First-principles data

hexagonal yttrium disilicide, (10-11) facet, film thickness 15.7 Å / r2SCAN / E_surf 0.63 J/m2
PdN2O6, neutral V_N center in a sheet, supercell size: 36 atoms, reference: pure elements / r2SCAN / ΔEf 1.98 eV
trigonal La6IrTe2 (P31m) / r2SCAN / DOS within ~0.4 eV of EF 0.988 states/eV per atom
Rb2CrF5 (P4/mmm), Se substituting for F (2-fold site), 1 in 20 / r2SCAN+rVV10 / total spin magnetic moment of the cell 0.992 μ_B / largest single-site spin moment (m_max) 2.508 μ_B
trigonal Co6Ni7Cu (P3m1), Zn_Co center (site 1 of 6), 4.17% Zn doping / PBEsol / DOS within ~0.4 eV of EF 1.138 states/eV per atom / spin polarisation in the vicinity of the Fermi level -61.22 % / total spin magnetic moment of the cell 53.53 μ_B / largest single-site spin moment (m_max) 1.718 μ_B
anti-NiAs-type niobium mononitride, F_N center, 5.56% F doping / PBEsol+DMFT / largest long-lived d-shell local moment in the paramagnetic state 0.089 μ_B / largest unscreened (instantaneous) d-shell local moment 1.573 μ_B
tetragonal Y2RuNi3P4 (P-4m2) / SOGGA11 / DOS within ~0.4 eV of EF 0.459 states/eV per atom
triclinic Cs2PbO2 (P-1) / HSE06 / calculated maximum gap around the Fermi energy 2.684 eV / calculated ε(lowest unoccupied) − ε(highest occupied) 2.684 eV
orthorhombic Y2NiP (Amm2) / HSE06 / calculated energy gap 0.00 eV
FeAl (Pm-3m), Mn substituting for Al, 1 in 16 / PBEsol / lattice parameter a 2.839 Å / average nearest-neighbor distance at the 8-coordinate dopant site 2.430 Å / change in average atomic volume -0.686 %
chalcopyrite magnesium germanium diarsenide, Nb_Mg center, sublattice concentration 1/10 / HSE06 / calculated ε(lowest unoccupied) − ε(highest occupied) 0.515 eV / total spin magnetic moment of the cell 1 μ_B / largest single-site spin moment (m_max) 0.645 μ_B
Ge5Si3 (Amm2) / r2SCAN / calculated maximum gap around the Fermi energy 0.492 eV / calculated ε(lowest unoccupied) − ε(highest occupied) 0.492 eV
MoIr5 (C2/m), (010) surface, 5.8 Å film / HSE06 (remark: doubtful: it includes the strain energy of another functional's geometry) / E_surf 3.59 J/m2
rhombohedral PdNi2Sn4 (R-3m), neutral Sn_i center, supercell size: 28 atoms, reference: pure elements / r2SCAN (remark: doubtful) / ΔEf 1.54 eV
SrCo4Ge6, (001) slab, slab thickness of about 8 Å, indexed in the ordered cell, Ge atoms nearest the surface replaced with Si / PBEsol / ionization potential (IP) 4.29 eV
rhombohedral SnB2TiO6 (R-3), Bi_Ti center, sublattice concentration 1/4 / r2SCAN (remark: doubtful: the cells may differ in a second way, such as a distortion that only some of them made, so their differences needn't come from the stated change) / energy of substitution 6.44 eV
TiTaGe (I4/mmm) / PET-OMat-S (machine-learned potential) / formation energy per atom -0.46 eV per atom
tetragonal SrCaGe (P4/nmm), (100) facet, film thickness 22.0 Å / HSE06 / ionization potential (IP) 2.97 eV
KSb4F13 (I-4), neutral F vacancy (site 4 of 4), 36-atom cell / HSE06 / mean outward displacement of first-shell atoms from the defect site -0.163 Å / maximum displacement of a host atom from its unrelaxed position 0.219 Å
cubic TiNb3 (Fm-3m) / MACE-MPA-0 (machine-learned potential) / bulk modulus B 133 GPa
Y4Ir2Pd (R-3m), (10-11) surface, 8.2 Å film / optB88-vdW / DOS within ~0.2 eV of EF 0.835 states/eV per atom
orthorhombic GdSeO3Cl (Pnma), F_O center (2-fold site), sublattice concentration 1/12 / r2SCAN / total spin magnetic moment of the cell 29 μ_B / largest single-site spin moment (m_max) 6.919 μ_B
rhombohedral GaAl3As3Bi (R3m) / r2SCAN / me* 0.11 m₀
orthorhombic Ga5P3Sb2 (Imm2), (100) facet, film thickness 8.1 Å / HSE06 / ionization potential (IP) 5.41 eV